Computed values

Formula; Space group; Functional; evGW0 direct band gap [eV]
CaSO4 (calcium sulphate); I41/a, #88; evGW0 from r²SCAN; 10.41
brownmillerite-type C2A; -; evGW0 from r²SCAN; 6.70